First-principles data

r²SCAN+rVV10 with HSE06 band edges predicts that a Se antisite on the Te site in Y<sub>2</sub>TeSe<sub>2</sub> (Immm, no. 71) (at the allowed chemical potentials that minimize its formation energy) has a defect formation energy E^f for a mid-gap Fermi level of 0.20 eV.
r²SCAN+rVV10 with HSE06 band edges gives a native Se interstitial in K<sub>4</sub>GeSe<sub>4</sub> (P-43n, no. 218) (at the allowed chemical potentials that minimize its formation energy) a defect formation energy E^f for a mid-gap Fermi level of 1.09 eV.
r²SCAN with HSE06 band edges gives a missing In atom in Al<sub>2</sub>InP<sub>3</sub> (Cc, no. 9) (at the allowed chemical potentials that minimize its formation energy) (remark: further charges may be stable) a defect formation energy E^f for a mid-gap Fermi level of 3.41 eV.
r²SCAN with HSE06 band edges predicts that interstitial H in TeSeO<sub>4</sub> (Cc, no. 9) (at the allowed chemical potentials that minimize its formation energy) has a defect formation energy E^f for a mid-gap Fermi level of 0.86 eV.
r²SCAN with HSE06 band edges gives In on Zn's site in ZnSeO3 (Pnma) (in the growth that favours it most) (remark: further charges may be stable) a defect formation energy E^f for a mid-gap Fermi level of 1.08 eV.
r²SCAN+rVV10 with HSE06 band edges gives Te-site F in BiTeI (P2<sub>1</sub>/m, no. 11) (at the chemical potentials of the host's decomposition phases) (remark: further charges may be stable) a defect formation energy E^f for a mid-gap Fermi level of 0.96 eV.
r²SCAN+rVV10 with HSE06 band edges predicts that a missing S atom in Bi<sub>3</sub>AcS<sub>6</sub> (P2<sub>1</sub>/m, no. 11) (Wyckoff position 2e (0.1, 0.25, 0.93), at the chemical potential limit most favorable to the defect) (remark: further charges may be stable) has a defect formation energy E^f for a mid-gap Fermi level of 1.02 eV.
r²SCAN+rVV10 with HSE06 band edges predicts that Se on Br's site in RbTi2Br9 (P2/c) (site 2f at 0.5 0.46 0.25, in equilibrium with the phases into which the crystal would decompose) has a defect formation energy E^f for a mid-gap Fermi level of 1.25 eV.
r²SCAN+rVV10 with HSE06 band edges gives a native In interstitial in InSbS<sub>3</sub> (Pnma, no. 62) (at the allowed chemical potentials that minimize its formation energy) (remark: further charges may be stable) a defect formation energy E^f for a mid-gap Fermi level of 0.94 eV.
r²SCAN with HSE06 band edges predicts that a missing F atom in TmCaLiF<sub>6</sub> (P4<sub>2</sub>nm, no. 102) (growth environment most conducive to this defect, lattice site 4c (0.2, 0.2, 0.51)) (remark: further charges may be stable) has a defect formation energy E^f for a mid-gap Fermi level of -2.02 eV.
r²SCAN with HSE06 band edges predicts that O-site F in Ga<sub>4</sub>BaO<sub>7</sub> (Pmn2<sub>1</sub>, no. 31) (4b site (0.13, 0.72, 0.86), under growth conditions most favorable to the defect) has a defect formation energy E^f for a mid-gap Fermi level of -0.20 eV.
r²SCAN with HSE06 band edges predicts that N on S's site in Cu6Zn3As4S12 (R3) (site 9b at 0.11 0.36 0.74, in the growth that favours it most) has a defect formation energy E^f for a mid-gap Fermi level of 2.17 eV.